DFT results

Crystal	Space group	Method	Result
InAl2CrS6	C2/c	DFT-r2SCAN	mean Bader charge on indium atoms 1.50 e; mean Bader charge on aluminum atoms 2.35 e; mean Bader charge on chromium atoms 1.45 e; mean Bader charge on sulfur atoms -1.28 e
Ti2IrZn	P4/mmm	DFT-r2SCAN	mean Bader charge on titanium atoms 1.39 e; mean Bader charge on iridium atoms -2.11 e; mean Bader charge on zinc atoms -0.66 e
Ca2Mg3Cu4	C2/m	DFT-r2SCAN	mean Bader charge on calcium atoms 1.29 e; mean Bader charge on magnesium atoms 1.34 e; mean Bader charge on copper atoms -1.64 e
La3Rh2Pt7	R-3m	DFT-r2SCAN	mean Bader charge on lanthanum atoms 1.61 e; mean Bader charge on rhodium atoms -0.16 e; mean Bader charge on platinum atoms -0.64 e